Simulation summary

fluorinated anatase TiO2(101), with 5.2 terminal F and 5.2 bridging F per nm², recoil ejection of F from the surface, kick along the outward normal to the F atom, which has 1 F-Ti bond to the surface and is outermost, 1.16 nm² cell at 0 K | PBEsol on r2SCAN geometries (remark: not checked against measurements) | ΔE for removal of neutral F to infinity (all atoms frozen): 5.87 eV
monoclinic hafnium oxide (P2_1/c, #14), Nb–Sc complex (Nb_Hf–Sc_Hf), charge -1, spin 1/2, about C1 symmetry, nucleus: Nb with 7 O at 1.96 to 2.28 Å, part of the defect and with the most spin | HSE06 (remark: transition-metal guests' couplings missed their lab check; much of the isotropic part may be the PAW potential's error; the PAW potential put a test molecule's isotropic part far off; the orbital term is left out, and may be large) | smallest-magnitude principal value of the ⁹³Nb hyperfine tensor: -25.1 MHz | ⁹³Nb HFC principal value (middle in magnitude): -359 MHz | ⁹³Nb principal hyperfine coupling constant of largest magnitude: -366 MHz | core spin-polarization correction to the Fermi-contact hyperfine parameter a_iso of ⁹³Nb: -49.6 MHz
aqueous GaCl2(H2O)-OGa(OH)2(H2O) + HF reaction (Ga–O cleavage, Ga2O3 cluster model), plus 3 explicit H2O, etchant conc. 1 M, route beginning with attachment of the incoming group to the metal | ωB97M-V/SMD//B3LYP-D4 (remark: this method missed its lab check; the metal has fewer neighbors than in many solids, so may react far more easily than its film; the metal may hold too few waters; ωB97M-V's barriers on metals are below measured ones; forms with a further bridge, which can be much lower, were left out) | Gibbs free energy of activation ΔG‡ at 25 °C for the greatest climb from the reactants or any previously reached minimum: 21.8 kJ/mol | log10 of the Eyring rate constant per bond (s⁻¹) at 25 °C and 1 M etchant: 9.0
amorphous In-Zn oxide (In:Zn = 1:2), In atom (with a share of the trapped electrons; neighbours O at 2.16, 2.17, 2.22 and 2.34 Å; nearest metal Zn at 2.80 Å; 1.85 Å from the defect) at an O vacancy holding one H (charge -1; as H on metal; the missing O was bonded to 2 In and 2 Zn; nearest metals In at 1.9 Å, Zn at 2.1 Å, Zn at 2.1 Å, In at 2.2 Å and Zn at 3.5 Å) | HSE06 ΔSCF on r2SCAN geometries (remark: not checked against measurements; a learned potential made the glass; it may ionize in a larger cell; metals trap two of the electrons, and in HSE06 such forms are almost never as stable as charge +1; without the cell's charged background, about 0.2 eV higher per unit of positive charge) | In 3d core-level binding energy shift relative to the In average in the defect-free film: -0.79 eV
pristine molybdenum (110) substrate, Al atom (bonded to 3 H and N, and to 3 Mo of the surface) of intact adsorbed AlH3(NMe3), θ = 0.89 nm⁻² | RPBE ΔSCF on r2SCAN+rVV10 geometries (remark: its lab check passed, but had no case like this; its calibration, in a metal, may not carry over; at best metastable, as a reacted form is lower) | Al 2p3/2 binding energy (referenced to the Fermi level, calibrated to one measured line): 73.25 eV
O3 on sphalerite-type ZnS(110) with one H2S per top Zn, a third of which are split into SH and H, coverage 0.82 per nm², reacted: split into O2H (with H from the surface, on S) and SOH (with SH from the surface, on Zn), 1 O-O bond opened | ωB97M-V//r2SCAN+rVV10 (remark: not checked against measurements; other products may be lower) | adsorption energy of the reacted state relative to the gas-phase molecule (negative if exothermic): -3.95 eV
sinoite (disilicon dinitride oxide), substitutional Sc impurity at the Si site (Sc_Si), charge +1, spin 1, about C1 symmetry, nucleus: Si with 1 O at 1.59 Å and 3 N at 1.70 to 1.73 Å, 4.38 Å from the atom with the most spin | HSE06 | local spin population from Voronoi analysis: -0.005 electrons | N_s↑ − N_s↓ in the atom's PAW sphere: -0.003 electrons | integrated p spin density inside the atomic PAW sphere: -0.009 electrons | d-orbital spin population in the atom's PAW sphere: 0.001 electrons
amorphous Ga-Zn oxide (Ga:Zn = 5:1), O atom (neighbours Ga at 1.83 Å (which has 4 O), Ga at 1.92 Å (4 O), Ga at 1.96 Å (5 O), Zn at 2.39 Å (5 O); 3.71 Å from the defect) at an O vacancy (charge +2; the missing O was bonded to 3 Ga; nearest metals Ga at 1.9 Å, Ga at 2.6 Å, Ga at 2.8 Å, Ga at 3.0 Å and Ga at 3.0 Å) | r2SCAN with half a core hole (remark: such values missed their lab check; a learned potential made the glass; includes a lasting rearrangement of the glass) | ΔE_onset (O K-edge XAS, relative to the same atom without the defect): 0.72 eV | O K-edge XAS centroid shift vs. the same atom in the defect-free structure: 0.28 eV
hydroxylated α-Al2O3(0001) slab bearing 15.3 bridging OH per square nanometer of surface, band of the O-H stretch of hydrogen-bonded OH bonded to two Al (the lower in wavenumber of 2 such; one mode per cell) at the reacting site after the step O-H* + (O)2MoF4* → (O)3MoF3* + HF (earlier: MoF6 binds at O-H and loses F as HF, then the grafted group loses F as HF to another O-H), A_cell = 1.4 nm² | rev-vdW-DF2 (remark: the product may have lower forms) | mean internuclear distance r of the bonds taking part in the stretch: 0.984 Å
product adduct of the vapor-phase abstraction step RhCl3 + GeH3 → RhCl2 + GeH3Cl, doublet spin state | ωB97M-V//ωB97X-D3(BJ) (remark: not checked against measurements; a ground state's spin is unsure) | ΔH_298 with respect to the isolated reactants: -271.8 kJ/mol
amorphous oxide of Ga and Zn in the atomic ratio 1:5, O atom (bonded to 1 Ga and 3 Zn; 3.21 Å from the defect) at an O vacancy (charge +2; the missing O was bonded to 4 Zn; nearest metals Zn at 2.0 Å, Zn at 2.2 Å, Zn at 2.6 Å, Zn at 2.9 Å and Zn at 3.3 Å) | HSE06 on r2SCAN geometries (remark: such values missed their lab check; a learned potential made the glass) | nuclear quadrupole coupling constant C_Q of ¹⁷O: -4.06 MHz
InH3···BH2F product complex formed by gas-phase ligand exchange between InH2F and BH3, 2S+1 = 1 | ωB97X-D3(BJ) | ΔS with respect to the free reactants at 298 K and 1 bar: -139.2 J/(mol K) | indium–boron interatomic distance for the additional bond joining the reactants: 2.58 Å | Mayer bond order of the additional In–B bond between the two reactants: 0.18 | overall charge on the first reactant's atoms by Hirshfeld (stockholder) partitioning: 0.21 e
a-HfSiO4, reaction Si-O + HCl → Si-Cl + H-O of one molecule with one Si-O bond, one typical bond, r = 1.62 Å, θ(Si–O–Si) = 138°, nearest neighbors of attacked Si: 4 O, of leaving O: 2 Si | transition-state theory on r2SCAN+rVV10 (remark: not checked against measurements; a learned potential made the glass; other bonds change too; the search is unsure in glasses with a metal; rough, as the saddle's unstable mode wasn't resolved; the attacked bond doesn't fully break; no tunnelling or back reaction) | base-10 logarithm of the per-bond reaction rate in s⁻¹ under equilibrium with the gas phase (p = 1 bar, T = 400 °C): -8.6 | base-10 logarithm of the per-bond reaction rate in s⁻¹ under equilibrium with the gas phase (p = 1 bar, T = 900 °C): -2.7
clean rutile SnO2(110) slab, ordered monolayer of the phosphonic acid C7H9O3P (R-PO(OH)2 → RPO3H* + H*, R = benzyl, H* on a surface anion), surface density 2.33 molecules per nm², 1 in each cell | BEEF-vdW on rev-vdW-DF2 geometries (remark: this kind of calculation missed its lab check; sensitive to the slab's thickness; such changes were mostly too negative; protons moved, so the layer isn't quite the equation's product) | WF shift vs. uncoated substrate (flat-band vacuum-level step): -0.94 eV
a-InGaZnO (In:Ga:Zn = 2:3:1), H atom (neighbours Ga at 1.68 Å (which has 4 O), In at 2.00 Å (5 O); nearest O at 2.42 and 2.44 Å) at an O vacancy with one H 5.5 Å away (charge +1; as H on metal; the missing O was bonded to 1 In and 2 Ga; the metals nearest to the vacant site are Ga at 1.8 Å, Ga at 2.1 Å, In at 2.3 Å, Ga at 2.8 Å and Ga at 3.3 Å) | r²SCAN (remark: such values missed their lab check, which had only other elements; a learned potential made the glass) | ²H C_Q: 0.051 MHz | quadrupole asymmetry parameter η: 0.67
amorphous oxide of In and Zn in the atomic ratio 2:1, O atom (of those within 4 Å) whose 1s level changes most at interstitial H (charge -1) | r2SCAN ΔSCF (remark: not checked against measurements; a learned potential made the glass; some sites may ionize in a larger cell; some sites aren't minima in HSE06; some sites include a lasting rearrangement of the glass; most sites probably have a lower form) | 1-sigma scatter of the oxygen 1s core-electron binding energy shift (ΔCEBE) across 33 sites: 0.37 eV
zincite (zinc oxide), substitutional Ag impurity at the Zn site (Ag_Zn), q = -1, defect density 1×10²⁰ cm⁻³, without phonon-carrier scattering, orientational average | r2SCAN + T-matrix and Boltzmann transport (remark: this method missed its lab check on dopants that give free carriers; the defect's scattering is probably a little low; rough, as an atom is too loosely held to be harmonic) | lattice contribution to the thermal conductivity at 200 K: 36.8 W m-1 K-1 | lattice contribution to the thermal conductivity at 400 K: 21.0 W m-1 K-1 | lattice contribution to the thermal conductivity at 600 K: 14.4 W m-1 K-1
rhombohedral YOF (R-3m), Co on Y's site, in the growth that favours it most, with chemical potentials relative to the elements of -1.77 eV for Co and -8.27 eV for Y | r2SCAN with HSE06 band edges (remark: an unsure finite-size correction; not checked against measurements) | defect formation energy ΔH_D,q (q = -4, E_F = E_V): 22.78 eV
bare CoSi2(111) slab whose topmost trilayer is Si–Co–Si, Cl atom (bonded to Mo, and to Si and Co of the surface; one of 2 alike) of intact adsorbed MoCl5, θ = 0.91 nm⁻² | RPBE ΔSCF on r2SCAN+rVV10 geometries (remark: not checked against measurements; at best metastable, as a reacted form is lower) | ΔBE(Cl 2p3/2) vs. Cl bonded to H in HCl(g) (adsorbate-free surface work function Φ added): -3.52 eV
F interstitial in amorphous In-Ga-Zn-O (In:Ga:Zn = 1:4:1), averaged across sites | DD-PBE0 + transition-state theory with r2SCAN prefactors (remark: a learned potential made the glass; not checked against measurements; a lower hop is often missed; one hop doesn't show how mobile it is) | log10 of the lowest-barrier hop rate per second, charge -1, F moving to another site, at 100 °C: -2.2 | log10 of the lowest-barrier hop rate per second, charge -1, F moving to another site, at 250 °C: 2.1 | log10 of the lowest-barrier hop rate per second, charge -1, F moving to another site, at 400 °C: 4.6
abstraction MoO2F2(g) + SiCl3(g) → MoO2F(g) + SiCl3F(g) | PW6B95-D3(BJ)//ωB97X-D3(BJ) (remark: the same calculation in ωB97M-V missed its lab check on transition metals' reaction enthalpies) | enthalpy change from reactants to products at 298 K: -89.7 kJ/mol
acid dissociation [Hf(C6H4O2)2(H2O)3] ⇌ [Hf(C6H4O2)2(OH)(H2O)2]⁻ + H⁺ in water, ligand, in any protonation state: catecholate | r2SCAN-D4/SMD//B3LYP-D4 with no outer waters and a literature proton hydration energy (remark: the same calculation in ωB97M-V/SMD missed its lab check; the method's mean absolute error on like measurements is 4.0 log units) | pKa value at 25 °C: 3.2
Cu2Al3 (P-3m1, #164), freestanding 0.78 nm (10-10) film, 7-layer slab, Al-terminated on both sides | RPBE on rescaled r2SCAN geometries (remark: this method missed its lab check on elements' work functions) | Φ: 4.32 eV
a-InGaZnO (In:Ga:Zn = 3:1:2), In atom (bonded to 6 O; 3.26 Å from the defect) at an O vacancy holding one H (charge -1; as H on metal; the missing O was bonded to 1 In, 1 Ga and 2 Zn; nearest metals Ga at 2.0 Å, Zn at 2.1 Å, Zn at 2.1 Å, In at 2.5 Å and Ga at 3.3 Å) | r²SCAN (remark: not checked against measurements; a learned potential made the glass; it may ionize in a larger cell; metals trap two of the electrons, and in HSE06 such forms are almost never as stable as charge +1; without the cell's charged background, about 0.2 eV higher per unit of positive charge; with the core hole its sign may differ) | initial-state In 1s core-level binding energy shift relative to the In average in the defect-free film: -0.38 eV | initial-state ΔBE(In 1s) vs. the same atom without the defect: -0.24 eV
reaction Rh(PF3)* → Rh* + PF3* on Si-terminated MnP-type RhSi(011) (axes b < a < c) precovered with 15.2 Si per nm², lateral cell area: 1.58 nm² | harmonic transition-state theory on rev-vdW-DF2 (remark: this method missed its lab check on clean surfaces' barriers; the surface itself rearranges; only an estimate, as no saddle converged) | log10 k_fwd (s⁻¹) at 200 °C: -4.0 | log10 k_fwd (s⁻¹) at 300 °C: -1.0 | log10 k_fwd (s⁻¹) at 400 °C: 1.1 | common logarithm of the rate constant of the back reaction in s⁻¹ per site, at 300 °C and unit coverages: 9.6
tetragonal germanium dioxide, substitutional W impurity at the Ge site (W_Ge), q = +2, defect density 1×10²⁰ cm⁻³, without phonon-carrier scattering, orientational average | HSE06 (partly with r2SCAN force constants) + T-matrix and Boltzmann transport (remark: the same calculation in r2SCAN missed its lab check on dopants that give free carriers) | LTC at room temperature with the defect modelled solely by its mass difference ΔM: 40.8 W m-1 K-1
Si(100)(2×1) with two F atoms per dimer (one on each Si), etch step (*O)(*Si)(*SiF)SiF + HF(g) → (*O)(*Si)SiF2 + *SiHF (HF breaking the Si-Si dimer bond; O inserted in one of its back bonds), 1.18 nm² slab model | rev-vdW-DF2//r2SCAN+rVV10 (remark: r2SCAN+rVV10 missed its lab check on barriers) | barrier height ΔE‡ above the adsorbed pre-reaction complex: 1.52 eV
monoclinic zirconia, N–Nb complex (N_O–Nb_Zr), charge -1, spin 1/2, on the O site with 4 Zr at a mean 2.21 Å, about C1 symmetry, nucleus: O with 2 Zr at 2.03 to 2.07 Å and 1 Nb at 2.12 Å, 2.12 Å from the atom with the most spin | DD-PBE0 on HSE06 geometries | isotropic part of the ¹⁷O hyperfine tensor: 2.27 MHz | anisotropic part b of the ¹⁷O hyperfine interaction (A∥ = a_iso + 2b): -2.24 MHz | ¹⁷O quadrupole coupling constant: 1.06 MHz | local spin population from Voronoi analysis: 0.020 electrons
amorphous In-Ga oxide (In:Ga = 1:5), In atom (with a share of the trapped electrons; neighbours O at 2.11, 2.13, 2.18, 2.42 and 2.43 Å; nearest metal Ga at 2.63 Å; 3.1 Å from the defect) at interstitial H (charge -1; as a hydroxyl; nearest metals Ga at 2.5 Å, Ga at 2.5 Å, Ga at 2.6 Å, Ga at 2.6 Å and Ga at 2.9 Å) | r²SCAN (remark: such values missed their lab check, which had only other elements; a learned potential made the glass; metals trap two of the electrons, and in HSE06 such forms are almost never as stable as charge +1; includes a lasting rearrangement of the glass) | ¹¹⁵In NQCC (C_Q): 360 MHz | quadrupole asymmetry parameter η: 0.53
Au on Nb's site in amorphous NbN, mean over sites | RPBE on r2SCAN geometries (remark: not checked against measurements; a learned potential made the glass; only 1 site gave a value; sites were chosen for an easy hop of the host's atom) | E_m (hop into adjacent Nb vacancy): 0.23 eV
reaction Hf(NH3)Cp2Cl2* → Hf(NH3)Cp2Cl* + Cl* on Hf/N-terminated HfN(100) | rev-vdW-DF2 (remark: this method missed its lab check; no saddle, as the path falls straight to the products) | energy of the highest point on the proposed path relative to the adsorbed reactant: 0.17 eV
wurtzite aluminum nitride, Si–vacancy complex (Si_Al–V_N), charge +1, spin 1/2, about Cs symmetry, nucleus: N with 1 Si at 1.79 Å and 3 Al at 1.92 to 1.95 Å, 1.79 Å from the atom with the most spin, mean of 2 alike | HSE06 | integrated p spin density inside the atomic PAW sphere: 0.025 electrons